Calculated properties

mBJ predicts that ordered Si2.5Ge0.5N4 in No. 166 has a calculated band gap of 3.78 eV. PBE+rVV10L predicts that the (11-20) surface of SrGa2H2 in P-3m1 (8.9 Å film) has a WF of 3.73 eV.